Calculated properties

At the hybrid DFT (HSE06) level, monoclinic Sn4Ca2Se3S3 [P2/m] ((1,1) superlattice) shows an average bond length from Se to its 6 closest atoms of 2.960 Å and an average bond length from S to its 6 closest atoms of 2.960 Å.
According to DFT (r2SCAN), monoclinic SnPb3Se2Te2 [Cm] has an average bond length from Se to its 6 closest atoms of 3.118 Å.
According to DFT (r2SCAN), MgCdTeSe [Cm] (2 + 2 superlattice) has an average bond length from Se to its 6 closest atoms of 2.843 Å and an average bond length from Te to its 6 closest atoms of 2.988 Å.